DFT results

compound  theory  minimum bond length from adsorbed-species boron to surface titanium [Å]  minimum bond length from adsorbed-species boron to surface silicon [Å]  d(B–O) in the adsorbate [Å]
BO on Si-terminated C54-TiSi₂(111)  rev-vdW-DF2  2.27  2.29  1.24